{"compound": "trirutile Li₂TiF₆", "system": "(001) face, 18.1 Å slab", "method": "SevenNet-l3i5 (machine-learned potential)", "surface formation energy [J m-2]": 0.24}